Computed values

crystal  space group  system  theory  remark  result
MgMoO6Ra2  #225  neutral Ra vacancy (V_Ra), 30-atom simulation cell  GGA-PBEsol  doubtful  calculated largest gap near E_F 2.106 eV
La3BiSe2  P-3m1  (10-10) surface, 11.4 Å film  SevenNet-l3i5 (machine-learned potential)  -  surface formation energy 0.8 J m-2